Calculated properties

| Formula | Space group | Case | Functional | Remark | Result |
|---|---|---|---|---|---|
| NbSi₂ | P6₂22, no. 180 | unsupported 0.79-nm-thick nanosheet with (10-10) faces, made, 11 atomic layers, both faces Si-terminated and cut 0.66 Å above the next Si layer | r2SCAN meta-GGA | this method missed its lab check on elements' work functions | work function Φ 4.44 eV |
| baddeleyite-type HfO₂ | - | V_O-S_O complex, charge -2, on the O site with 3 Hf at 2.04 to 2.14 Å, atom: O with 4 Hf at 2.02 to 2.37 Å and 1 S at 2.54 Å, 2.5 Å from the defect | HSE06 ΔSCF on r²SCAN geometries | such values missed their lab check | O 1s XPS chemical shift vs. the equivalent site in the defect-free crystal -0.79 eV; O 1s XPS chemical shift vs. the mean of all oxygen sites in the defect-free crystal -0.53 eV |
| Ni | Fm-3m | Sb on Ni's site | RPBE | this method missed its lab check | relaxation volume ΔV_rel 8.9 Å³; dE_f/dε for biaxial strain in the (111) plane, tension positive -141 meV/%; slope of defect formation energy vs. axial tensile strain, uniaxial stress in the [100] direction -28 meV/% |
| surface reaction Si₂H₆* → SiH₃SiH₂* + H* over CoSi(100) (Co/Si termination) at an iPr-dad coverage of 0.6 per nm² | - | 1.56 nm² cell, iPr-dad: 1,4-diisopropyl-1,4-diazabutadiene | harmonic transition-state theory on r²SCAN+rVV10//rev-vdW-DF2 | the same calculation in rev-vdW-DF2 missed its lab check on clean surfaces' barriers; the slab's lower magnetic state isn't used | lg(k_rev/s⁻¹) at 300 °C, site-normalised, unit coverages 4.2; log10 of the probability of reaction per impinging gas molecule at 300 °C, provided the layer does not block it 0.0 |
| ferroelectric orthorhombic (Pca2_1) Hf₀.₅Zr₀.₅O₂(111) sandwiched between short-circuited Pt(111) electrodes | - | 6 cation planes thick, ordered alloy, fcc Pt strained to fit the film, abrupt single-domain model, polarization counted from cubic fluorite, with 1/2 O removed for each outermost cation at its top interface, polarized toward the top interface | TASK on r²SCAN+rVV10 geometries | not checked against measurements; an electrode reconstructed; an electrode reconstructed in the reference capacitor | change in conduction band offset at the top electrode relative to the stoichiometric interface -0.30 eV |
| ZrSi₂ | Cmcm, no. 63 | Zr vacancy hopping, self-diffusion, axes c < a < b, rich limits set by the pure elements or spontaneous vacancies, ignoring other compounds | r2SCAN meta-GGA | this method missed its lab check; a lower path may be missing; diffusion in real samples may be far faster | activation energy of diffusion with equilibrium vacancies, Zr-rich 8.43 eV; activation energy of diffusion with equilibrium vacancies, Si-rich 6.85 eV |
| amorphous InGaZnO4 (cooled at 3 K/ps) | - | Ga atom (bonded to 4 O; 3.64 Å from the defect) at an O vacancy (charge 0; the missing O was bonded to 1 In, 1 Ga and 1 Zn; nearest metals Ga at 1.6 Å, Zn at 1.6 Å, In at 1.9 Å, Ga at 3.5 Å and Ga at 3.6 Å) | r2SCAN meta-GGA | such values missed their lab check; a learned potential made the glass | gallium-71 quadrupolar coupling C_Q 12.5 MHz; quadrupolar asymmetry 0.36 |
| Ir(111) (clean) | - | band of the C-H stretch of CH3 bonded to N (the lower in wavenumber of 2 such; 3 modes per cell) at the reacting site after the step Ti(NMe2)4 → Ti(NMe2)3* + NMe2*, 1.0 nm² cell | rev-vdW-DF2 | the product may have lower forms | mean bond distance of the stretching bonds 1.112 Å |
| amorphous InGaO_x (In/Ga = 1/2) | - | O atom (bonded to 2 In and 2 Ga; 3.17 Å from the defect) at an O vacancy (charge 0; the missing O was bonded to 3 Ga; nearest metals Ga at 1.6 Å, Ga at 1.7 Å, Ga at 2.3 Å, Ga at 2.9 Å and Ga at 3.1 Å) | LAK on r²SCAN geometries | such values missed their lab check; a learned potential made the glass | C_Q (e²qQ/h) of ¹⁷O 1.97 MHz |
| surface reaction Al(dmap)I2* -> AlI₂* + dmap* over the Al-terminated (10-11) surface of Ni₂Al₃ | - | dmap: 1-dimethylamino-2-propoxide | RPBE//rev-vdW-DF2 | this method puts whole depositions too far uphill | reaction energy relative to isolated adsorbed species, without coadsorbate interactions -0.66 eV |
| Ga vacancy near the GaN(1-100)/SiO₂ interface | - | 0.6 Å into the GaN from interface 2, at a site bonded to 3 N + 1 O, Fermi level at the VBM of GaN, against α-Ga | r2SCAN meta-GGA | one site in one model; a nearby site is lower; a lower state of another sort isn't counted; not converged with the cell's size; not checked against measurements | formation energy (q = -2) 10.53 eV |
| Ru(0001) covered with a layer of atomic F | - | 5.2 F atoms/nm² | BEEF-vdW on rescaled rev-vdW-DF2 geometries | the same calculation in rev-vdW-DF2 missed its lab check on pure metals | per-F average adsorption energy relative to gaseous HF minus one-half gaseous H₂, negative if exothermic -0.39 eV |